Mo self-diffusion along the coincidence interface of Mo(110) with Ru(0001) (15:16 lattice match, 24.7° rotation, strains of 3% and 0.9% in Ru) was studied in GGA-PBEsol (remark: the same calculation in r2SCAN missed its lab check; an idealized interface; metastable, as the host can rebuild around the defect), where its formation energy of the Mo self-interstitial equals 2.83 eV.